Computed values

Cs2Rb2BeAs2 (R-3m) by r²SCAN => density 3.430 g/cm³, mean distance to the nearest neighbour 2.974 Å, lattice constant a 5.997 Å, lattice constant c 27.77 Å, mean distance from As to its nearest neighbour 2.074 Å